Calculated properties

Crystal, Space group, Case, Functional, Remark, Result
ZrPtS3Se, P3m1, "neutral Pt vacancy, 24-atom cell", r²SCAN+rVV10, -, calculated width of the largest electronic gap close to EF 0.247 eV; calculated gap between the highest occupied and lowest unoccupied levels 0.247 eV
LaO2, Immm, "(010)-oriented surface, 13.2 Å slab", BLYP, doubtful: it includes the strain energy of another functional's geometry, surface energy 0.52 J/m^2
ordered In0.125Ga0.875P, Amm2, -, HSE06, -, calculated width of the largest electronic gap close to EF 2.225 eV; calculated gap between the highest occupied and lowest unoccupied levels 2.225 eV
NbPd, C2/m, -, PBEsol, -, enthalpy of formation -0.26 eV per atom
CuIn4Pd5, P4/mmm, "(110)-oriented surface, 9.1 Å slab", r2SCAN, -, WF 4.55 eV
Ge4MoRu, P21/m, "(100)-oriented surface, 18.9 Å slab", OFR2, -, DOS within ~0.2 eV of EF 0.392 states/eV per atom
RbAgI2, I-4m2, "(100) surface, 6.7 Å film", PBEsol, doubtful: the cell's symmetry or starting geometry may have kept it from a lower structure, electron affinity χ 2.47 eV
B20 nickel monosilicide, -, "Cu incorporated on the Ni sublattice, 1 in every 16 substituted", HSE06, doubtful: it includes the strain energy of another functional's geometry, energy of substitution 1.83 eV